With TASK, we obtain for a Si dangling bond (backed by three Si, a centre of the Pb family) with B in place of the Si near the interface of SiO2 on Si(001) (model 3) (0.9 Å into the Si from interface 1) (remark: one site in one model; shallow levels aren't counted) a stable charge with the Fermi level at the VBM of Si of 0.00 e and a stable charge with the Fermi level at the CBM of Si of -1 e.
Calculations on a three-coordinated Si dangling-bond site (all three neighbours Si) near the interface of Al-doped HfO₂/SiO₂ on a Si(001) substrate (at a depth of 0.7 Å in Si, measured from interface 1 between its upper (001) face and SiO₂) with r2SCAN (remark: one site in one model; shallow levels aren't counted) yield a stable charge with the Fermi level at the VBM of Si of 0.00 e and a stable charge with the Fermi level at the CBM of Si of -1 e.